Ni₂IrCuAl₂ in P-4m2 | DFT-PBEsol | density of states N(E) averaged over approximately EF ± 0.2 eV 0.721 states/eV per atom
AlB₃N₂P₂ in P3m1 | GFN1-xTB (tight binding) | mean atomic volume 10.8 Å^3/atom
ordered Ga₀.₅Al₀.₅As in P3m1, P3m1 order with 17% unlike pairs | DFT-PBEsol | calculated density 4.452 g cm⁻³ | mean nearest-neighbor separation 2.460 Å | cell parameter a 4.010 Å | lattice parameter c 19.81 Å
Ta3Nb2C5 in R-3m, +0.5% biaxial strain in the (0001) plane | DFT (r2SCAN) | mean atomic volume 11.3 Å^3/atom